Computed values

| Crystal | Symmetry | Functional | Result |
|---|---|---|---|
| As2BaInS4 | I222, #23 | HISS | calculated energy band gap 0.00 eV |
| Pb3S5Zn2 | R-3m, #166 | Hartree-Fock+SOC | calculated minimum direct energy gap 5.637 eV |